DFT results

Nd2NI3 (space group C2/m) by r2SCAN+rVV10 shifted to the HSE06 gap (remark: 4f levels left out) => computed E_onset − E_g 0.19 eV, direct absorption onset at α = 10 μm⁻¹ 3.89 eV, direct absorption coefficient at 589 nm 0.00 per μm, maximum theoretical PV efficiency for a 0.5-micrometer-thick absorber (direct absorption only) 15.0 %